crystal & space group & method & remark & density of states within about 0.2 eV of the Fermi level [states/eV per atom] \\
\hline
ZrAl3-type Pd$_3$Tl & I4/mmm, tetragonal & PBE & doubtful & 0.341 \\
Ba1 O6 Pb2 Sr1 & P4/mmm, tetragonal & PBEsol & doubtful & 0.108 \\